Crystal  Space group  Functional  Calculated bandgap energy [eV]
AgCu₃Ge₄P₄S₄  R3m, No. 160  SCAN+rVV10  0.00
Ga5N2Sb3  Cm  BEEF-vdW  0.00